With SCAN0, we obtain for Ca6SiGeO2 (No. 225) (remark: doubtful: it includes the strain energy of another functional's geometry) an energy of mixing from Ca3GeO and Ca3SiO in the Pm-3m structure of -0.006 meV/atom.